PBEsol gives 4H-SiC (space group P63mc) (-1.5% biaxial strain in the (10-10) plane, other dimensions held) an average nearest-neighbor distance of 1.868 angstrom, a distance from silicon to the closest atom in its first coordination shell of 1.867 angstrom and a maximum first-shell bond length around silicon of 1.877 angstrom.
PBE gives Fe₂Sr₂OS₂F₂ (space group I4/mmm) (+2% uniaxial strain along [100], other dimensions held) an average nearest-neighbor distance of 2.365 angstrom, a distance from fluorine to the closest atom in its first coordination shell of 2.491 angstrom and a maximum first-shell bond length around fluorine of 2.514 angstrom.
PBEsol gives GaAlPSb (space group R3m) (on the lattice of GaAlAsSb) an average nearest-neighbor distance of 2.487 angstrom and a mean distance d_avg of the 4 nearest atoms from the P site of 2.492 angstrom.
PBEsol predicts that the lead tin titanium oxide Pb₂SnTiO₆ (space group P2₁/c) (+3% biaxial strain in the (001) plane, other dimensions held) has an average nearest-neighbor distance of 2.147 angstrom, a distance from lead to the closest atom in its first coordination shell of 2.607 angstrom and a maximum first-shell bond length around lead of 2.902 angstrom.
PBEsol predicts that a nanosheet of yttrium lutetium chloride YLuCl₆ (+0.75% biaxial strain in its plane) has an average nearest-neighbor distance of 2.585 angstrom, a vertical distance between the top and bottom atoms of 2.944 angstrom, a distance from chlorine to the closest atom in its first coordination shell of 2.579 angstrom and a maximum first-shell bond length around chlorine of 2.630 angstrom.
PBEsol gives NiFeP₂Br₂ (space group Pm) (-3.6% biaxial strain in the (001) plane, other dimensions held) an average nearest-neighbor distance of 2.228 angstrom, a distance from phosphorus to the closest atom in its first coordination shell of 2.121 angstrom and a maximum first-shell bond length around phosphorus of 2.183 angstrom.
r2SCAN predicts that Sn4S5Se2Te (space group Cm) (+2.25% biaxial strain in the (001) plane, other dimensions held) has an average nearest-neighbor distance of 2.650 angstrom, a distance from tin to the closest atom in its first coordination shell of 2.586 angstrom and a maximum first-shell bond length around tin of 2.910 angstrom.
PBE gives InBP₂ (space group R3m) (+2% biaxial strain in the (0001) plane, other dimensions held) an average nearest-neighbor distance of 2.155 angstrom, a distance from indium to the closest atom in its first coordination shell of 2.469 angstrom and a maximum first-shell bond length around indium of 2.561 angstrom.
PBE predicts that a nanosheet of GeSe (-0.5% biaxial strain in its plane) has an average nearest-neighbor distance of 2.557 angstrom, a vertical distance between the top and bottom atoms of 1.455 angstrom, a distance from germanium to the closest atom in its first coordination shell of 2.557 angstrom and a maximum first-shell bond length around germanium of 2.557 angstrom.
PBEsol predicts that the calcium lead titanium oxide CaPbTi₂O₆ (space group P4mm) (+2.4% uniaxial strain along [110], other dimensions held) has an average nearest-neighbor distance of 2.001 angstrom, a distance from lead to the closest atom in its first coordination shell of 2.555 angstrom and a maximum first-shell bond length around lead of 2.819 angstrom.
r2SCAN gives PbGeSeTe (space group P4/mmm) (on the lattice of SnGeSeTe) an average nearest-neighbor distance of 2.983 angstrom and a mean distance d_avg of the 6 nearest atoms from the Pb site of 3.017 angstrom.
r2SCAN predicts that the tin cadmium sulfide SnCdS₂ (space group P4/mmm) (on the lattice of SnGeS2) has an average nearest-neighbor distance of 2.808 angstrom and a mean distance d_avg of the 6 nearest atoms from the Cd site of 2.810 angstrom.
PBE+D3(BJ) predicts that Sn₃TiS₅Se₃ (space group P3m1) (-1.2% uniaxial strain along [1-100]) (remark: doubtful: the cells may differ in a second way, such as a distortion that only some of them made, so their differences needn't come from the stated change) has an average nearest-neighbor distance of 2.559 angstrom.
LDA predicts that a nanosheet of HfSSe (+1.5% biaxial strain in its plane) has an average nearest-neighbor distance of 2.562 angstrom, a vertical distance between the top and bottom atoms of 2.945 angstrom, a distance from hafnium to the closest atom in its first coordination shell of 2.517 angstrom and a maximum first-shell bond length around hafnium of 2.651 angstrom.
r2SCAN predicts that Zn₂MgSSe₂ (space group P3m1) (on the lattice of CdZn2SSe2) has an average nearest-neighbor distance of 2.443 angstrom and a mean distance d_avg of the 4 nearest atoms from the Mg site of 2.511 angstrom.
PBEsol gives vacancy-ordered double perovskite SnCs₂Cl₆ (space group Fm3̄m) (-3% biaxial strain in the (001) plane, other dimensions held) an average nearest-neighbor distance of 2.691 angstrom, a distance from tin to the closest atom in its first coordination shell of 2.442 angstrom and a maximum first-shell bond length around tin of 2.454 angstrom.